{"compound": "CpH adsorbed on bare CoSi2(111), ending in a Si-Co-Si trilayer", "system": "not dissociated, surface concentration 0.91E14 cm-2", "method": "r2SCAN+rVV10", "slab deformation energy [eV]": 0.52, "E(adsorbate in adsorbed geometry) − E(relaxed free adsorbate) [eV]": 2.23, "adsorbate-slab interaction energy, excluding deformation energies [eV]": -4.30, "non-local van der Waals contribution to the adsorption energy [eV]": -0.48}
{"compound": "free pair of neutral oxygen and cadmium atoms", "system": "lowest-energy state found, zero impact parameter, as a function of c.m. collision energy", "method": "scalar-relativistic CCSD(T)", "remark": "not checked against measurements", "classical turning point at 1 eV [Å]": 1.589, "classical turning point at 3 eV [Å]": 1.492, "classical turning point at 10 eV [Å]": 1.324, "classical turning point at 30 eV [Å]": 1.124, "classical turning point at 100 eV [Å]": 0.878, "classical turning point at 300 eV [Å]": 0.663}
{"compound": "hexafluorobutadiene adsorbed on a free monolayer of h-BN", "system": "coverage 0.74 per nm², intact", "method": "ωB97M-V//r2SCAN+rVV10", "remark": "not checked against measurements", "adsorption energy, defined as E(adsorbate/surface) − E(surface) − E(free adsorbate) [eV]": -0.47}
{"compound": "clean Si(001)-2×1", "system": "reaction SiH3CH3(g) → SiH2CH3* + H* (dissociative adsorption) at neighbouring atoms of two dimers in one row (bare Si and bare Si), 2.36 nm² cell", "method": "transition-state theory on RPBE//r2SCAN+rVV10", "remark": "r2SCAN+rVV10 missed its lab check on barriers; a state with two lone dangling bonds may have a lower, spin-polarized form", "log10(rate/s⁻¹) per free site from the gas at 1 Torr, 400 °C": -1.5, "log10(rate/s⁻¹) per free site from the gas at 1 Torr, 600 °C": -0.6, "log10(rate/s⁻¹) per free site from the gas at 1 Torr, 800 °C": -0.1, "log10(rate/s⁻¹) per free site from the gas at 1 Torr, 1000 °C": 0.3}
{"compound": "H2PO4⁻-assisted Si–O hydrolysis step in the aqueous etching of SiO2 (modeled by the Si(OSiH3)2(OH)-OSiH3 cluster)", "system": "3 extra explicit H2O, [etchant] = 1 M, associative pathway", "method": "ωB97M-V/C-PCM//B3LYP-D4", "remark": "this method missed its lab check", "ΔG(separated reactants → reactant complex) at 25 °C [kJ/mol]": 13.7, "ΔG‡(TS1) vs. separated reactants (Si–O formation, 25 °C) [kJ/mol]": 54.1, "free-energy difference at 25 °C (first intermediate, an adduct, minus separated reactants) [kJ/mol]": 54.6, "ΔG of TS2 vs. separated reactants (H transfer, 25 °C) [kJ/mol]": 52.8, "G(INT2, adduct) − G(separated reactants) at 25 °C [kJ/mol]": 42.6, "Gibbs free energy of the third intermediate (adduct) relative to the separated reactants at 25 °C [kJ/mol]": 54.8}
{"compound": "substrate-free ZrO2 film with a thickness of 6 cation layers, cut parallel to the (001) plane of the polar Pca21 crystal", "system": "1×2 slab, polar c axis, 1 added F⁻ at the positive face and as many F on O sites at the negative face per 53 Å² cell", "method": "HSE06 on r2SCAN+rVV10 geometries", "remark": "not checked against measurements; includes the effect of the field from its faces' net charge; rough, as the bare film leaves this phase", "surface charge-pair formation energy E_f with respect to the clean film (per pair, HF in, H2O out, favorable if negative) [eV]": -1.561}
{"compound": "Ta", "space_group": "Im-3m, cubic", "system": "rhodium on a tantalum site at a coherent twin boundary (CTB) on (112), after a lateral shift from the ideal structure", "method": "r²SCAN", "remark": "not checked against measurements", "E_seg at the site nearest the fault plane, negative for binding [eV]": 0.162, "segregation energy at the lowest-energy site near the fault (negative = bound) [eV]": 0.124}
{"compound": "Al–I bond cleavage (Al(N(CH3)2)2I* → Al(N(CH3)2)2* + I*) on the Al termination of γ-TiAl(110)", "method": "optB88-vdW//rev-vdW-DF2", "remark": "the same calculation in rev-vdW-DF2 missed its lab check", "transition-state energy relative to the adsorbed reactant [eV]": 0.25, "transition-state energy relative to the gas-phase reactant [eV]": -2.70}
{"compound": "perovskite SrTiO3:Y,F (1 Y_Ti + 1 F_O per 8 f.u.)", "system": "stress-free P1 cell, most stable ordering found, pseudocubic frame with a ≤ b ≤ c", "method": "GGA-PBEsol", "remark": "the same calculation in PBEsol on the r2SCAN+rVV10 structure missed its lab check", "high-frequency dielectric constant along a": 5.46, "ε_∞ along b": 5.41, "clamped-ion dielectric constant in the c direction": 5.16}
{"compound": "aqueous conversion of [Hf(CHO2)(OH)3(H2O)2] (distorted octahedral, singlet, ligand bound by 1 carboxyl O) to [Hf(CHO2)(OH)3(H2O)] (octahedral, singlet, ligand bound by 2 carboxyl O)", "system": "balanced by liquid water; ligand, in any protonation state: formate", "method": "PBE0-D3(BJ)/SMD//B3LYP-D4 with no outer waters", "remark": "not checked against measurements", "change in standard Gibbs free energy at 25 °C [kJ/mol]": 13.4}
{"compound": "cyclo[CCHCHCHCH] adsorbed on Al-terminated θ-CuAl2(001)", "method": "rev-vdW-DF2", "adsorbate net charge from Bader charge analysis [e]": -1.57, "ΔΦ (after minus before adsorption) at one adsorbate per 1.46 nm² [eV]": -0.12, "highest harmonic vibrational frequency of the adsorbate [cm^-1]": 3131}
{"compound": "clean Pt(111)", "system": "etch step CHF3(g) → CHF2 (on 1 Pt) + F (on 1 Pt) (CHF3 breaking its C-F bond), surface area of 1.07 nm² per cell", "method": "r2SCAN+rVV10", "remark": "not checked against measurements; its electronic state is in doubt", "reaction barrier with respect to the adsorbed reactant [eV]": 2.18, "E_TS − E_separated reactants [eV]": 1.88, "energy barrier for the back reaction [eV]": 1.75, "overall barrier (largest rise from any state to a later one) [eV]": 2.18}
{"compound": "amorphous In-Ga-Zn oxide (In:Ga:Zn = 5:1:3)", "system": "O atom (neighbours In at 2.09 Å (which has 5 O), In at 2.11 Å (5 O), In at 2.15 Å (5 O); 1.93 Å from the defect) at an O vacancy (charge +2; the missing O was bonded to 4 In; nearest metals In at 2.1 Å, In at 2.4 Å, In at 2.5 Å, In at 2.6 Å and Zn at 3.7 Å)", "method": "r²SCAN", "remark": "such values missed their lab check; a learned potential made the glass", "¹⁷O quadrupolar coupling constant C_Q [MHz]": 4.88, "EFG asymmetry parameter η": 0.44}
{"compound": "IrSi", "space_group": "Pnma, orthorhombic", "system": "Si-site vacancy (V_Si)", "method": "r²SCAN", "remark": "this method missed its lab check on diffusion in compounds; the perfect crystal would probably distort at 0 K; the crystal distorts easily, so it may depend on the cell", "migration energy E_m (∥ b) [eV]": 1.18}
{"compound": "anatase (TiO2)", "system": "Ca-on-Ti substitution (Ca_Ti)", "method": "DD-RSH-CAM", "highest stable charge state [e]": 2, "lowest thermodynamically stable charge state [e]": -2}
{"compound": "lanthanum-doped zinc blende Al0.75Sc0.25N, 2.08 at.% on the cation sublattice", "system": "relaxed lattice parameters and positions (zero stress), one Al35Sc12LaN48 SQS, no configurational averaging", "method": "HSE06 on r2SCAN+rVV10 geometries", "remark": "not checked against measurements", "E_VBM − E_VBM(wurtzite), aligned at the anions [eV]": 0.24, "CBM relative to wurtzite CBM (aligned at the anions) [eV]": -0.61}
{"compound": "amorphous In-Ga-Zn-O (In:Ga:Zn = 4:1:1)", "system": "O atom (bonded to 1 In, 1 Ga and 1 Zn; to 2 In and 1 Ga without the defect; 4.00 Å from the defect) at an O vacancy holding one H (charge -1; as H on metal; the missing O was bonded to 2 In, 1 Ga and 1 Zn; nearest metals Zn at 1.8 Å, In at 1.8 Å, Zn at 2.5 Å, In at 2.7 Å and In at 3.5 Å)", "method": "r²SCAN", "remark": "not checked against measurements; a learned potential made the glass; it may ionize in a larger cell; metals trap two of the electrons, and in HSE06 such forms are almost never as stable as charge +1; without the cell's charged background, about 0.2 eV higher per unit of positive charge; with the core hole its sign may differ", "initial-state O 1s binding energy relative to the average for oxygen in the defect-free film [eV]": 0.07, "initial-state chemical shift of the O 1s XPS binding energy from the same atom's defect-free value [eV]": -0.11}
{"compound": "adsorbed SF4 on unpassivated Ge(100) with a p(2×2) buckled-dimer reconstruction", "system": "not dissociated, surface concentration 0.78E14 cm-2", "method": "HSE06-D3//r2SCAN+rVV10", "remark": "the same calculation in r2SCAN+rVV10 missed its lab check; at best metastable, as a reacted form is lower in r2SCAN+rVV10", "adsorption energy, defined as E(adsorbate/surface) − E(surface) − E(free adsorbate) [eV]": -0.42}
{"compound": "Si-doped m-Hf0.5Zr0.5O2 (space group P21/c), 6.25 cat.% Si, with uncompensated O vacancies at 1.56% of O sites", "system": "relaxed lattice parameters and positions (zero stress), one Hf15Zr15Si2O63 SQS, no configurational averaging", "method": "r2SCAN+rVV10", "remark": "not checked against measurements", "average low-frequency dielectric constant at constant strain": 18.4, "⟨ε_∞⟩": 4.73, "minimum principal static dielectric constant (clamped, constant strain)": 15.6, "intermediate principal static dielectric constant (strain-clamped)": 18.7, "largest principal static dielectric constant at fixed strain": 20.9}
{"compound": "an isolated pair of neutral S and Os atoms", "system": "lowest electronic state found, classical scattering by the repulsive part of the potential, by centre-of-mass energy", "method": "scalar-relativistic ωB97M-V", "remark": "not checked against measurements", "transport cross section at 100 eV [Å²]": 3.96, "transport cross section at 300 eV [Å²]": 2.53, "transport cross section at 1000 eV [Å²]": 1.36, "transport cross section at 3000 eV [Å²]": 0.697}
{"compound": "an adlayer of atomic N on Rh(211)", "system": "1.07 nm² cell", "method": "rev-vdW-DF2", "remark": "the surface itself rearranges; may be far too high, as forms that rebuild the surface were set aside", "mean energy of formation per adsorbate from N2(g) at 15.0 per nm² [eV]": 0.47}
{"compound": "amorphous SiBCN (hydrogen content 8 at.%, cell composition Si28B24N54C8H10)", "system": "reaction B-N + H2 → B-H + H-N of one molecule with one B-N bond, for one 1.46 Å bond taken as typical, between an attacked B with 2 N and 1 C nearest neighbours and a leaving N with 2 B and 1 Si at 113° and 137° to the bond", "method": "r2SCAN on r2SCAN+rVV10 geometries", "remark": "barely checked against measurements; the glass is a bond-switching model; other bonds change too; this glass's gap and easiest reactions may be those of defects; probably about 0.2 eV too low, to judge by coupled cluster on molecules", "ΔE‡ (relative to the separated gas molecule and glass) [eV]": 1.91, "transition-state energy above the molecule's lowest state beside the bond [eV]": 1.97}
{"compound": "perovskite SrHfO3 with 1 Y for Hf and 1 Nb for Hf in 8 formula units", "system": "lowest arrangement found, stress-free, space group P-1, pseudocubic axes a ≤ b ≤ c, single domain at 0 K and fixed strain", "method": "GGA-PBEsol", "remark": "not checked against measurements", "secant permittivity along a between ±1 MV/cm": 49.7, "induced polarization along the a axis at E = 1 MV/cm [μC/cm2]": 4.31, "capacitive energy density at an a-axis electric field of 1 MV/cm [J/cm³]": 2.11}
{"compound": "TiI3 on the Al-terminated (110) surface of Al3Ti", "method": "detailed balance with unit sticking on optB88-vdW//rev-vdW-DF2", "remark": "the same calculation in rev-vdW-DF2 missed its lab check on binding energies", "log10 of the desorption rate constant in s⁻¹ at 200 °C": -13.0, "log10 of the desorption rate constant in s⁻¹ at 300 °C": -7.7, "log10 of the desorption rate constant in s⁻¹ at 400 °C": -3.9}
{"compound": "gas-phase reaction AlH2(CH3O) → AlH(CH3O) + H", "method": "optB88-vdW//PBE0-D3(BJ)", "remark": "not checked against measurements", "reaction enthalpy Δ_rH at T = 298 K [kJ/mol]": 342.8}
{"compound": "oxygen vacancy in amorphous In–Ga–Zn–O (In:Ga:Zn = 1:2:1)", "system": "mean over O[1Ga+2Zn] environments", "method": "r²SCAN", "remark": "a learned potential made the glass; not checked against measurements", "energy relative to the average O site, charge +2 [eV]": -0.02}
{"compound": "NiI_ad → Ni_ad + I_ad on NiAl (110) (Al/Ni termination)", "method": "r2SCAN+rVV10//rev-vdW-DF2", "remark": "the same calculation in rev-vdW-DF2 missed its lab check", "transition-state energy relative to the adsorbed reactant [eV]": 0.47}
{"compound": "single W dopant replacing a host atom 2.2 Å under the Nb(110) surface", "method": "RPBE on rescaled rev-vdW-DF2 geometries", "remark": "the same calculation in rev-vdW-DF2 missed its lab check on pure metals", "E_f(W_Nb) with respect to solid W and Nb [eV]": -0.07, "segregation energy relative to the equivalent site 4.6 Å below the surface (negative if this site is favored) [eV]": 0.03}
{"compound": "amorphous In-Ga-Zn-O (In:Ga:Zn = 2:1:1)", "system": "O atom (bonded to 3 In and 1 Zn; 3.25 Å from the defect) at an O vacancy holding one H (charge -1; as H on metal; the missing O was bonded to 4 In; nearest metals In at 1.9 Å, In at 2.4 Å, In at 2.7 Å, In at 2.9 Å and In at 3.5 Å)", "method": "LAK on r2SCAN geometries", "remark": "such values missed their lab check; a learned potential made the glass; it may ionize in a larger cell; metals trap two of the electrons, and in HSE06 such forms are almost never as stable as charge +1", "¹⁷O quadrupolar coupling constant C_Q [MHz]": 0.93}
{"compound": "the aqueous cleavage of the Si-O bond of Si(CH2SiH3)(OH)2-OSiH3 (a cluster model of a low-k film or a silane's monolayer) by acid hydrolysis with H3O⁺", "system": "3 further explicit waters, etchant at 1 mol/L, associative path", "method": "ωB97M-V/C-PCM//B3LYP-D4", "remark": "this method missed its lab check; probably too high, as the hydronium must stay beside the bond", "Gibbs free energy barrier at 25 °C (largest rise from the reactants or any preceding minimum) [kJ/mol]": 99.6, "log10 of the reaction rate per bond in 1/s from the Eyring equation at 25 °C with 1 M etchant": -4.7}
{"compound": "amorphous InGaZnO4 cooled from the melt at 3 K/ps", "system": "Zn atom (bonded to 4 O; 2.40 Å from the defect) at an O vacancy holding two H (charge +2; as one H on metal and a hydroxyl; the missing O was bonded to 3 Ga; nearest metals Ga at 1.6 Å, Ga at 2.1 Å, Ga at 2.7 Å, Ga at 2.9 Å and In at 3.4 Å)", "method": "HSE06 on r2SCAN geometries", "remark": "such values missed their lab check; a learned potential made the glass; includes a lasting rearrangement of the glass; the sign means little, as η is near 1", "⁶⁷Zn quadrupole coupling C_Q (eQV_zz/h) [MHz]": -23.5}
{"compound": "α-quartz SiO2", "space_group": "P3221", "system": "interstitial C, charge 0, C1 symmetry, atom: the defect's C, with 1 O and 2 Si as neighbours", "method": "r²SCAN", "largest eigenvalue of the on-site force-constant matrix (all other atoms held fixed) [eV/Å²]": 70.5, "middle eigenvalue of the on-site force-constant matrix with all other atoms held fixed [eV/Å²]": 38.5, "self-force constant along the softest principal axis with the rest of the lattice frozen [eV/Å²]": 11.5}